Simulation summary

[PBEsol] W (Im3̄m), kink in a ledge lying along [001] on the (110) surface plane, calculated on vicinal (10 5 1̄) with 6.7 Å wide terraces and a kink–kink distance of 7.9 Å, no reconstruction: decrease in kink formation energy upon structural relaxation = 62 meV, total coordination deficit per kink relative to the straight step (r_cut = 3.28 Å) = 1
[PBEsol] Rh (Fm3̄m), single B-step kink (close-packed step, triangular microfacet) on (111), calculated on vicinal (13 15 7) with 7.7 Å wide terraces and a kink–kink distance of 9.3 Å, no reconstruction: decrease in kink formation energy upon structural relaxation = 24 meV, total coordination deficit per kink relative to the straight step (r_cut = 3.20 Å) = 1